Task: estimate the r2SCAN result for Sc4ZrRu5 [P4/mmm, No. 123].
Answer: unscreened plasma energy of free electrons 6.63 eV, least unscreened plasma energy over polarisations 6.33 eV, lowest plasmon 11.32 eV, sunlight absorbed by an opaque piece 42 %, daylight through a 10 nm film 31 % and width of hyperbolic range 0.00 eV

Task: estimate the r2SCAN result for LaTaGe3 [P63/mmc, No. 194].
Answer: plasma frequency 3.41 eV, rms Fermi velocity 4.31 ×10⁵ m/s, resistivity times mean free path 21.3 ×10⁻¹⁶ Ω m², lowest plasma frequency 3.22 eV, highest plasma frequency 3.75 eV and resistivity times mean free path along best axis 18.0 ×10⁻¹⁶ Ω m²

Task: estimate the r2SCAN result for CaLa2Au6 [P6/mmm].
Answer: colour CIELAB (L*) 76, colour CIELAB (a*) 0.00, colour CIELAB (b*) 13 and colour CIELAB (C*) 13

Q: What does r2SCAN give for La2PdCu3Ge4 [P-4m2, No. 115]?
A: The absorption of a small sphere in water (400 to 700 nm) is 18 μm²/μm³ and the absorption of a small sphere in water (700 to 1350 nm) is 7.0 μm²/μm³.